Task: estimate the rev-vdW-DF2 result for the band of the Si-O stretch of OH bonded to Si (mixed with the bend of OH bonded to Si; motion of the slab's own bonds; 6 modes per cell) at the reacting site before the step O-SiMe3* + Si2Cl6 → O-Si(SiCl3)Cl2* + SiMe3Cl (earlier: SiMe3(NMe2) binds at O-H and loses NMe2 as HNMe2; SiCl3 = trichlorosilyl) on α-cristobalite SiO2(101) surface with 4.9 single silanol groups per nm² (1.6 nm² supercell).
Answer: bond length averaged over the stretching bonds 1.645 Å